Computed values

| Compound | Case | Method | Remark | Result |
|---|---|---|---|---|
| gas-phase formation of Nb(NH2NH)I4 and HI from NbI5 and N2H4 by protonolysis | - | ωB97X-D3(BJ) | - | TS entropy at 298 K and 1 bar relative to separated reactants (singlet pathway, step 1 of 2) -201.5 J/(mol K); vibrational zero-point term in H(TS) − H(separated reactants) for elementary step 1 of 2 along the singlet route 8.3 kJ/mol |
| gas-phase reaction Hf(N(CH3)2)4 + cyclo[NHSiH2NHSiH2] → Hf(NHSiH2NHSiH2N(CH3)2)(N(CH3)2)3 | second reactant: a molecular model of a silazane ring of two Si; surface modeled: silicon nitride | ωB97X-D3(BJ) | a structure keeps a stray imaginary mode | TS entropy at 298 K and 1 bar relative to separated reactants (singlet pathway, step 2 of 2) -227.3 J/(mol K); vibrational zero-point term in H(TS) − H(separated reactants) for elementary step 2 of 2 along the singlet route 15.4 kJ/mol |
| RhH(CO)4 + SiH2 → Rh(SiH3)(CO)4 (insertion, gas phase) | - | ωB97X-D3(BJ) | - | TS entropy at 298 K and 1 bar relative to separated reactants (singlet pathway, step 2 of 2) -146.3 J/(mol K); vibrational zero-point term in H(TS) − H(separated reactants) for elementary step 2 of 2 along the singlet route 4.4 kJ/mol |
| RhF6 + AlCl3 → RhClF5 + AlCl2F (gas-phase ligand exchange) | - | ωB97X-D3(BJ) | - | transition-state entropy at 298 K and 1 bar (relative to the separated reactants, quartet path, step 2 of 2) -153.3 J/(mol K); zero-point contribution to the transition-state enthalpy (relative to the separated reactants, quartet path, step 2 of 2) 1.8 kJ/mol |
| NbBr5 + AlH3 → NbHBr4 + AlH2Br (gas-phase ligand exchange) | - | ωB97X-D3(BJ) | - | TS entropy at 298 K and 1 bar relative to separated reactants (singlet pathway, step 2 of 2) -152.7 J/(mol K); vibrational zero-point term in H(TS) − H(separated reactants) for elementary step 2 of 2 along the singlet route 12.8 kJ/mol |
| BCl3 + AlI3 → BCl2I + AlClI2 (gas-phase ligand exchange) | - | ωB97X-D3(BJ) | - | TS entropy at 298 K and 1 bar relative to separated reactants (singlet pathway, step 1 of 2) -165.5 J/(mol K); vibrational zero-point term in H(TS) − H(separated reactants) for elementary step 1 of 2 along the singlet route 0.6 kJ/mol |
| addition MoOF4(g) + BH3(g) → MoH(BH2O)F4(g) | - | ωB97X-D3(BJ) | - | TS entropy at 298 K and 1 bar relative to separated reactants (singlet pathway, step 2 of 2) -131.9 J/(mol K); vibrational zero-point term in H(TS) − H(separated reactants) for elementary step 2 of 2 along the singlet route 10.7 kJ/mol |
| the gas-phase reaction Hf(CH3O)3Cp + Si(NH2)4 → Hf(CH3O)3(NH2) + Si(NH2)3(cyclo[CHCHCHCHCH]) | second reactant: a molecular model of an amino group; surface modeled: silicon nitride | ωB97X-D3(BJ) | another of the model's groups binds in the highest saddle, which may lie too low | TS entropy at 298 K and 1 bar relative to separated reactants (singlet pathway, step 1 of 2) -215.8 J/(mol K); vibrational zero-point term in H(TS) − H(separated reactants) for elementary step 1 of 2 along the singlet route 8.4 kJ/mol |
| gas-phase formation of Ta(NH2NH)Br4 and HBr from TaBr5 and N2H4 by protonolysis | - | ωB97X-D3(BJ) | - | TS entropy at 298 K and 1 bar relative to separated reactants (singlet pathway, step 2 of 2) -166.1 J/(mol K); vibrational zero-point term in H(TS) − H(separated reactants) for elementary step 2 of 2 along the singlet route -8.0 kJ/mol |
| gas-phase ligand exchange Ir(hfac)(CO)2 + AlH3 → IrH(CO)2 + AlH2(hfac) | hfac: hexafluoroacetylacetonate | ωB97X-D3(BJ) | - | TS entropy at 298 K and 1 bar relative to separated reactants (singlet pathway, step 1 of 2) -146.1 J/(mol K); vibrational zero-point term in H(TS) − H(separated reactants) for elementary step 1 of 2 along the singlet route 6.0 kJ/mol |
| the gas-phase ligand exchange MoOF4 + AlH3 → MoH(O)F3 + AlH2F | - | ωB97X-D3(BJ) | - | TS entropy at 298 K and 1 bar relative to separated reactants (singlet pathway, step 2 of 2) -141.2 J/(mol K); vibrational zero-point term in H(TS) − H(separated reactants) for elementary step 2 of 2 along the singlet route 11.5 kJ/mol |
| gas-phase reaction SiCl(CH3)3 + Si(NH2)(OSiH3)3 → Si(CH3)3(NHSi(OSiH3)3) + HCl | second reactant: a molecular model of an amino group on oxide; surface modeled: silicon oxynitride | ωB97X-D3(BJ) | - | TS entropy at 298 K and 1 bar relative to separated reactants (singlet pathway, step 2 of 2) -211.4 J/(mol K); vibrational zero-point term in H(TS) − H(separated reactants) for elementary step 2 of 2 along the singlet route -4.7 kJ/mol |
| BBr3 + BH3 → BHBr2 + BH2Br (gas-phase ligand exchange) | - | ωB97X-D3(BJ) | - | TS entropy at 298 K and 1 bar relative to separated reactants (singlet pathway, step 1 of 2) -129.7 J/(mol K); vibrational zero-point term in H(TS) − H(separated reactants) for elementary step 1 of 2 along the singlet route 8.4 kJ/mol |
| the gas-phase reaction Hf(CH3O)(MeCp)2(CH3) + cyclo[NHSiH2NHSiH2] → Hf(NHSiH2NHSiH2OCH3)(MeCp)2(CH3) | second reactant: a molecular model of a silazane ring of two Si; surface modeled: silicon nitride | ωB97X-D3(BJ) | a structure keeps a stray imaginary mode | TS entropy at 298 K and 1 bar relative to separated reactants (singlet pathway, step 1 of 2) -202.6 J/(mol K); vibrational zero-point term in H(TS) − H(separated reactants) for elementary step 1 of 2 along the singlet route 9.1 kJ/mol |